First-principles data

Crystal & Symmetry & System & Theory & Result & measured \\
\hline
simple cubic Bi & Pm$\bar{3}$m & - & GGA-PBEsol & near-Fermi-level density of states (DOS, window half-width ≈ 0.2 eV) 0.550 states/eV per atom; mean carrier speed at the Fermi energy 16.98 10⁵ m/s; G$_{VRH}$ 17.56 GPa; Young's modulus (Voigt–Reuss–Hill average) 47.46 GPa; stiffness matrix element C11 136.5 GPa; stiffness matrix element C12 11.54 GPa & Bi (R-3m): shear modulus = 12 GPa (cast); Bi (rhombohedral, R-3m): Young's modulus = 31.9 GPa \\
Ti$_{3}$WSi$_{4}$ & Pm & - & GGA-PBE & near-Fermi-level density of states (DOS, window half-width ≈ 0.2 eV) 0.579 states/eV per atom & - \\
MnSnNAs & P3m1 & on the lattice of MnSnNSb & GGA-PBEsol & near-Fermi-level density of states (DOS, window half-width ≈ 0.2 eV) 0.448 states/eV per atom; mean carrier speed at the Fermi energy 2.673 10⁵ m/s; spin polarization ratio near the Fermi energy -3.09 %; highest spin moment of any atom 2.808 μ_B & - \\
Hf3NbN4 & Pm-3m & on the lattice of Ti3NbN4 & GGA-PBE & near-Fermi-level density of states (DOS, window half-width ≈ 0.2 eV) 0.331 states/eV per atom; G$_{VRH}$ 215.4 GPa; Young's modulus (Voigt–Reuss–Hill average) 564.3 GPa; stiffness matrix element C11 1135 GPa; stiffness matrix element C12 174.0 GPa; stiffness matrix element C44 117.5 GPa & - \\
ZrS & P4/nmm & - & WC & near-Fermi-level density of states (DOS, window half-width ≈ 0.2 eV) 0.638 states/eV per atom; mean carrier speed at the Fermi energy 5.121 10⁵ m/s & - \\
Al$_{2}$CuPt & P2$_{1}$ & +1.2% [100]/[010] shear strain & GGA-PBEsol & near-Fermi-level density of states (DOS, window half-width ≈ 0.2 eV) 0.256 states/eV per atom; strain energy 0.170 meV atom⁻¹; σ$_{shear}$ 0.355 GPa & - \\
NiP & P63/mmc & - & AM05 & near-Fermi-level density of states (DOS, window half-width ≈ 0.2 eV) 0.419 states/eV per atom; mean carrier speed at the Fermi energy 5.872 10⁵ m/s & - \\
Au3Ga3Se4Te2 & - & sheet & GGA-PBE & near-Fermi-level density of states (DOS, window half-width ≈ 0.2 eV) 0.297 states/eV per atom & - \\